Computed values

- hexagonal BaTiO3 (P63/mmc), (10-12) surface, ending in 2 O over Ba3O3 (out of Ba4O4), Ti and O, from the bulk band edges: hybrid DFT (HSE06) ionization energy 5.75 eV
- In$_{2}$Ti$_{2}$O$_{7}$ (C2/m), N dopant on an O site (N$_{\mathrm{O}}$), 4i position, fractional coordinates 0.43, 0, 0.73: hybrid DFT (HSE06) ε(+2/+3) − E$_{v}$ 1.48 eV, E$_{c}$ − ε(+2/+3) 3.38 eV, ε(-1/0) − E$_{v}$ 2.10 eV, E$_{c}$ − ε(-1/0) 2.76 eV
- silicon carbide (SiC), Cu interstitial migration, 3C, singly positive: CCSD(T) embedded in RPA+ (remark: The region's orbitals weren't clearly set apart from the rest in both structures, so the two regions may not be alike; this method missed its lab check) activation energy for 3D migration 1.90 eV
- Ti$_{8}$S$_{3}$ (C2/m), (100) face, top layer Ti, then S (out of TiS), Ti and Ti: DFT (r2SCAN) workfunction 3.57 eV
- V$_{6}$C$_{2}$N (P-31m), (10-11) face, top layer V, then V and C: DFT (r2SCAN) outward displacement of the outermost V atoms relative to the slab centre -0.18 Å
- bismuth(III) phosphate (BiPO$_{4}$) (P2$_{1}$/m), N dopant on an O site (N$_{\mathrm{O}}$), Wyck. 2e, frac. coords [0.76, 0.25, 0.32]: hybrid DFT (HSE06) ε(0/+1) − E$_{v}$ 0.80 eV, E$_{c}$ − ε(0/+1) 4.48 eV, ε(-1/0) − E$_{v}$ 1.70 eV, E$_{c}$ − ε(-1/0) 3.58 eV
- Ag$_{2}$CdGeTe$_{2}$Se$_{2}$ (C2), In dopant on a Cd site (In$_{\mathrm{Cd}}$): r2SCAN+rVV10 with HSE06 band edges ε(0/+1) − E$_{v}$ 0.79 eV, E$_{c}$ − ε(0/+1) 0.01 eV
- gadolinium pyrosilicate (Gd$_{2}$Si$_{2}$O$_{7}$) (P2$_{1}$/c): DFT (r2SCAN) total magnetic moment per atom 0.00 μB per atom
- magnesium diselenite (MgSe$_{2}$O$_{5}$) (Pbcn), interstitial O (O$_{\mathrm{i}}$): r2SCAN with HSE06 band edges (remark: further charges may be stable) ε(-2/-1) − E$_{v}$ 2.44 eV, E$_{c}$ − ε(-2/-1) 1.96 eV
- Co$_{0.5}$Ru$_{0.5}$ (P6$_{3}$/mmc), statistically disordered mixed crystal: DFT (r2SCAN) average Ru–Ru nearest-neighbor distance 2.60 Å, mean Ru–Co NN distance 2.60 Å, average Co–Co nearest-neighbor distance 2.55 Å
- BaLa$_{2}$O$_{4}$ (Fd-3m), interstitial O (O$_{\mathrm{i}}$): r2SCAN with HSE06 band edges no. of unpaired electrons for defect charge +1 1, no. of unpaired electrons for defect charge 0 0.00, no. of unpaired electrons for defect charge -2 0.00
- barium zinc fluoride (BaZnF$_{4}$) (Cmc2$_{1}$), vacant F site (Va$_{\mathrm{F}}$), 4a position (0, 0.47, 0.36), optimal growth conditions for forming this defect: r2SCAN with HSE06 band edges formation energy (E$_{F}$ = E$_{g}$/2) -0.19 eV